AcZnIO₆ (space group P312); r2SCAN meta-GGA; E_hull: 0.0 meV atom⁻¹; crystal binding energy relative to isolated atoms: 4.29 eV per atom; density ρ: 6.65 g/cm3; spin-orbit-corrected formation energy per atom: -1.688 eV per atom
Y₂CSe (space group P6₃/mmc); r2SCAN meta-GGA; E_hull: 12 meV atom⁻¹; crystal binding energy relative to isolated atoms: 5.99 eV per atom; density ρ: 5.49 g/cm3